{"formula": "Ta2Hf6BaSb4S24", "sg": "P-1", "xc": "DFT (r2SCAN)", "volumetric mass density [g/cc]": 4.94, "formation energy ΔE_cp relative to the most competing phases [meV per atom]": 28, "cohesion energy [eV/atom]": 4.99}
{"formula": "Mg3Te2Se", "sg": "Cc", "xc": "r2SCAN+rVV10", "volumetric mass density [g/cc]": 3.67, "formation energy ΔE_cp relative to the most competing phases [meV per atom]": 17, "cohesion energy [eV/atom]": 3.34}
{"formula": "Hf3TeSe", "sg": "P4/mmm", "xc": "r2SCAN+rVV10", "volumetric mass density [g/cc]": 10.83, "formation energy ΔE_cp relative to the most competing phases [meV per atom]": 32, "cohesion energy [eV/atom]": 5.94, "DOS(E_F) [per eV per atom]": 0.33}
{"formula": "InGa3Se5", "sg": "P3m1", "xc": "r2SCAN+rVV10", "volumetric mass density [g/cc]": 5.30, "formation energy ΔE_cp relative to the most competing phases [meV per atom]": 23, "cohesion energy [eV/atom]": 3.47}
{"formula": "intermetallic LaNiRu", "sg": "Imma", "xc": "DFT (PBEsol)", "volumetric mass density [g/cc]": 9.73, "formation energy ΔE_cp relative to the most competing phases [meV per atom]": -10, "DOS(E_F) [per eV per atom]": 0.79}
{"formula": "Cu2TlSiSe4", "sg": "I-42m", "xc": "r2SCAN+rVV10", "volumetric mass density [g/cc]": 6.15, "formation energy ΔE_cp relative to the most competing phases [meV per atom]": 67, "cohesion energy [eV/atom]": 3.62, "DOS(E_F) [per eV per atom]": 0.31}
{"formula": "nickel silicide Ni9Si", "sg": "Cmmm", "xc": "DFT (r2SCAN)", "volumetric mass density [g/cc]": 8.80, "formation energy ΔE_cp relative to the most competing phases [meV per atom]": 22, "cohesion energy [eV/atom]": 4.81, "DOS(E_F) [per eV per atom]": 1.01}
{"formula": "Ca3SbN", "sg": "Pm-3m", "case": "no spin", "xc": "DFT (r2SCAN)", "volumetric mass density [g/cc]": 3.73, "cohesion energy [eV/atom]": 4.02}
{"formula": "barium lead mercury selenide Ba6Pb7HgSe14", "sg": "R-3", "xc": "r2SCAN+rVV10", "volumetric mass density [g/cc]": 6.71, "formation energy ΔE_cp relative to the most competing phases [meV per atom]": 54, "cohesion energy [eV/atom]": 3.96}
{"formula": "Li2HfGeO5", "sg": "P4/nmm", "xc": "r2SCAN+rVV10", "volumetric mass density [g/cc]": 5.64, "formation energy ΔE_cp relative to the most competing phases [meV per atom]": 86, "cohesion energy [eV/atom]": 5.80}
{"formula": "scandium hafnium silicide ScHfSi4", "sg": "Amm2", "xc": "DFT (r2SCAN)", "volumetric mass density [g/cc]": 5.64, "formation energy ΔE_cp relative to the most competing phases [meV per atom]": 22, "cohesion energy [eV/atom]": 5.40, "DOS(E_F) [per eV per atom]": 0.25}
{"formula": "intermetallic La5Sc", "sg": "Cmcm", "xc": "DFT-LDA", "volumetric mass density [g/cc]": 6.72, "formation energy ΔE_cp relative to the most competing phases [meV per atom]": 25, "DOS(E_F) [per eV per atom]": 1.38}